First-principles data

1. Ru (space group P6₃/mmc, hexagonal), Ar interstitial migration, at the top of the highest barrier on the 3D diffusion pathway, 5 Ru neighboring Ar: r2SCAN nearest Ar–Ru separation 2.08 Å, separation of the argon atom from the closest ideal Ar-neighboring ruthenium lattice site 1.56 Å, jump length λ of the argon atom 1.27 Å